r2SCAN + T-matrix and Boltzmann transport run on wurtzite InN [P63mc], Si on In's site, charge +1, no free-carrier scattering, 1e20 defects/cm³, 300 K, relaxation-time approximation (remark: this method missed its lab check on dopants that give free carriers; the defect's scattering is probably a little low) finished: vibrational frequency below which modes carry 50% of the phonon heat flux = 1.6 THz, mean free path below which phonons carry 50% of the heat = 410 nm
r2SCAN + T-matrix and Boltzmann transport run on AlN, Ni substitutional on Al, charge -2, 1 unpaired electron, no free-carrier scattering, 1e20 defects/cm³, 300 K, relaxation-time approximation (remark: this method missed its lab check on dopants that give free carriers; the defect's scattering is probably a little low; leaves out scattering by the defect's spin or reorientation) finished: vibrational frequency below which modes carry 50% of the phonon heat flux = 4.0 THz, mean free path below which phonons carry 50% of the heat = 130 nm
r2SCAN + T-matrix and Boltzmann transport run on 3C-SiC, Li substitutional on C, charge +1, 2 unpaired electrons, Li relaxed off the site, like an interstitial beside a vacancy, no free-carrier scattering, 1e20 defects/cm³, 300 K, relaxation-time approximation (remark: this method missed its lab check on dopants that give free carriers; the defect's scattering is probably a little low; leaves out scattering by the defect's spin or reorientation; may not be converged in the phonon mesh; rough, as a distortion around the defect is nearly unstable) finished: vibrational frequency below which modes carry 50% of the phonon heat flux = 6.8 THz, mean free path below which phonons carry 50% of the heat = 48 nm